| Compound | Space group | System | Method | Result |
|---|---|---|---|---|
| copper | Fm-3m, No. 225 | ordered Se-for-Cu substitution (1 per 16 Cu sites), charge-neutral Cu15Se supercell (Im-3m) under uniaxial tensile stress along [110] | DFT (PBEsol) | σ_true (tension, ε = 1%) 1.24 GPa; σ_true (tension, ε = 2.5%) 2.61 GPa; σ_true (tension, ε = 5%) 4.04 GPa; σ_true (tension, ε = 6.2%) 4.41 GPa; σ_true (tension, ε = 7.5%) 4.54 GPa; σ_true (tension, ε = 8.8%) 4.51 GPa |
| elemental phosphorus | Cmce, No. 64 | black phosphorus structure, a < c < b, uniaxial tension along [010], other stresses relaxed | r2SCAN+rVV10 | σ_true (tension, ε = 1%) 0.46 GPa; σ_true (tension, ε = 2.5%) 0.99 GPa; σ_true (tension, ε = 5%) 1.61 GPa |
| elemental ruthenium | P63/mmc, No. 194 | ordered Re-for-Ru substitution (1 per 16 Ru sites), charge-neutral Ru15Re cell with P-6m2 symmetry, under [0001] uniaxial tensile stress, remaining stresses zero | DFT (PBEsol) | σ_true (tension, ε = 11.2%) 48.3 GPa; σ_true (tension, ε = 12.5%) 47.7 GPa; σ_true (tension, ε = 15%) 44.6 GPa |
| indium monoarsenide | F-43m, No. 216 | pulled along [111] under a steady isostatic pressure of 8 GPa, otherwise free to deform, stress and strain zeroed after pressurization | DFT (PBEsol) | σ_true (tension, ε = 25%) 14.8 GPa |